Calculated properties

formula; case; theory; remark; total electron-impact ionization cross section at 100 eV [Å²]; total electron-impact ionization cross section at 200 eV [Å²]; total electron-impact ionization cross section at 500 eV [Å²]; total electron-impact ionization cross section at 1000 eV [Å²]
gaseous MoCl5(NHtBu); name: (tert-butylamido)pentachloromolybdenum; binary-encounter-Bethe (BEB) theory on G0W0 levels//ωB97X-D3(BJ); not checked against measurements; 35.2; 27.4; 15.8; 9.52
gaseous SiFClI2; name: chlorofluorodiiodosilane; binary-encounter-Bethe (BEB) theory on G0W0 levels//ωB97X-D3(BJ); not checked against measurements; 16.0; 12.2; 6.91; 4.13
gaseous AlCl2(SH); name: dichloro(sulfanyl)aluminium; binary-encounter-Bethe (BEB) theory on G0W0 levels//ωB97X-D3(BJ); not checked against measurements; 12.5; 9.45; 5.31; 3.16